Compound & Symmetry & Method & Result \\
\hline
Sc$_4$Co$_3$Rh & Pmmm & r2SCAN & net moment 0.00 μB/atom \\
La$_2$Rh$_5$Cu$_2$In & P4/mbm & r2SCAN & absorption of a small sphere in water (400 to 700 nm) 16 μm²/μm³; absorption of a small sphere in water (700 to 1350 nm) 4.8 μm²/μm³ \\
Zr6Co2Ag & Immm & r2SCAN & interband ε2 (3 eV) 16; interband ε2 (5 eV) 8.3 \\
Np2O2Te & I4/mmm & r²SCAN shifted to the HSE06 gap & refractive index at 589 nm (across c) 3.17; refractive index at 589 nm (along c) 3.19 \\
Y$_2$Cu$_2$Ag & P4/mbm & r2SCAN & absorption of a small sphere in water (400 to 700 nm) 28 μm²/μm³; absorption of a small sphere in water (700 to 1350 nm) 5.1 μm²/μm³ \\
Ba$_2$NiSn$_3$ & Fmmm & r2SCAN & energy of formation -0.58 eV/atom \\
CaBeO$_2$ & P3$_1$21 & r2SCAN & electron mass (in the ab plane) 1.1 m_e; electron mass (along c) 1.4 m_e \\
Ba$_2$SrCa$_3$Te$_6$ & C2/m & r²SCAN+rVV10 & hole mass (at 26° from [10−1]) 0.51 m_e; hole mass (along b) 0.68 m_e; hole mass (at 16° from [101]) 0.69 m_e \\
Mg$_2$Rh$_3$P & R-3m & r2SCAN & width of hyperbolic range 0.00 eV; mean interband ε2 from 800 to 2500 nm 33 \\
CrOSe & C2/m & HSE06 & calculated band gap 1.83 eV \\
BaMgIn & Pnma & r2SCAN & colour CIELAB (L*) 76; colour CIELAB (a*) 3; colour CIELAB (b*) -3; colour CIELAB (C*) 4 \\
NaNbO$_3$ & Pmc2$_1$ & r2SCAN & nearest neighbours (Nb–O) 1.88 Å; nearest neighbours (Na–O) 2.34 Å \\